Computed values

## Ra2PdO3 (space group Immm, #71), (001) facet, 13.5 Å film
DFT-PBEsol results
surface energy: 0.40 J/m²

## MgBeZnTe3 (space group P3m1, #156), (11-20) facet, 6.4 Å film
HISS+SOC results
calculated smallest direct gap: 2.869 eV